- AlF3 (P21/m): HSE06 hybrid DFT calculated band gap 10.21 eV; vs experiment: AlF3 (R-3c): band gap 11.0 eV (approximate value)
- As2CsCuNi12Zn9 (P4/mmm): a learned potential, on a structure that the potential relaxed and DFT didn't volume after relaxation with a machine-learning interatomic potential instead of DFT 13.72 Å3/atom, MLIP formation energy (MLIP-relaxed structure, no DFT relaxation) -0.282 eV atom⁻¹, energy relative to competing phases from a machine-learning potential, on a geometry optimized with the potential but not with DFT 18 meV per atom
- Li2CdGeO4 (I-42m), interstitial H: the study of a defect in DD-RSH-CAM (with r²SCAN's lattice and size correction) EC − ED of interstitial hydrogen (DD-RSH-CAM) 0.47 eV, defect acceptor ionization energy EA − EV from DD-RSH-CAM 5.29 eV, deepest defect level from the nearest band edge (DD-RSH-CAM) 0.47 eV, formation energy of interstitial H⁺ with the Fermi level at the valence band maximum (DD-RSH-CAM, H2 gas reference) -3.02 eV
- La5O5RbTe3 (P4/nmm): r2SCAN meta-GGA B0 48 GPa
- AlGeTe (R-3m), temperature: 300, carriers: holes, doping: 19: phonons at Γ and the response to a field (r²SCAN+D4) ε_static as supplied to AMSET 10.0, effective POP energy 35 meV
- (001) As4CsRu4Sr surface (P4/mmm), same facet, different termination: r2SCAN meta-GGA surface formation energy 0.56 J/m2
- CF2O4S (Cmm2): r²SCAN+rVV10 ρ 2.21 g/cm^3, energy above the lowest-energy combination of other phases 9 meV per atom, cohesion energy 4.55 eV atom⁻¹
- Bi4Pb3Pd3 (I4/m): r²SCAN+rVV10 calculated band gap 0.00 eV
- Gd3ZrO5N (Cmc21), (221) surface: r2SCAN meta-GGA (remark: may be polar) surface formation energy 1.25 J/m2
- CsIr2B2 (Pmna): r²SCAN+rVV10 E_f 0.03 eV atom⁻¹
- MgGeP2 (I-42d): r2SCAN meta-GGA ρ 2.99 g/cm^3, cohesion energy 3.49 eV atom⁻¹; vs experiment: MgGeP2 (sphalerite, F-43m): density 2.92 g/cm³ (298 K, X-ray)
- BeCu2SiTe4 (I-4): r2SCAN meta-GGA calculated band gap 0.81 eV
- CuO6RuTi (Pc): r2SCAN meta-GGA calculated lowest direct bandgap 0.09 eV
- BrH2Sc (R-3m): r2SCAN meta-GGA atomic volume 13.6 Å3/atom
- GaAlSi2Se2 (R-3m): r²SCAN+rVV10 B0 40 GPa
- Ga2N2NaZr4 (P3m1): r²SCAN+rVV10 atomic volume 17.6 Å3/atom
- Mo5N6 (P63/mcm): r2SCAN meta-GGA net magnetization 0.00 μB per atom
- Be16Se19Zn4 (I-4): evGW0 calculated band gap 3.80 eV
- Y2AuAl (Fm-3m): r2SCAN meta-GGA atomic volume 23.7 Å3/atom
- NiO6WY (Pna21): r²SCAN+U, harmonic r2SCAN+U frequency of the lowest zone-center optical mode (imaginary reported as negative) 79 1/cm, highest Γ-point phonon frequency without LO-TO splitting (r2SCAN+U) 857 1/cm, min ωph(q) over cell-doubling q (r2SCAN+U, < 0 if imaginary) 48 1/cm, frequency of the most unstable phonon mode from r²SCAN+U (negative, or 0 if all modes are stable) 0 1/cm, maximum phonon frequency ω_max calculated with r²SCAN+U 864 1/cm, average phonon frequency (r2SCAN+U) 378 1/cm
- CuO3Ta (C2/m): GGA-PBEsol B0 53 GPa
- AgSe2Tl (Pna21): r²SCAN+rVV10 B0 49 GPa
- Li7CuSi4O12 (P1): r2SCAN meta-GGA shear modulus μ 50 GPa, E-modulus 124 GPa
- BrClMn (Pmmn): r²SCAN+rVV10 largest atomic magnetic moment 4.23 Bohr magnetons, volume magnetization μ0M 0.00 T, ferromagnetic stabilization energy relative to the lowest competing magnetic order -75 meV per magnetic atom